Simulation summary

[GGA-PBEsol] Sc-Co-Ga compound Sc₅CoGa₄ (space group P4/mmm): lowest zone-center optical phonon frequency (negative if imaginary) = 64.53 cm-1
[GGA-PBEsol] Ba2MnB2O6 (space group C2/m) (remark: not the ground state): lowest zone-center optical phonon frequency (negative if imaginary) = 70.09 cm-1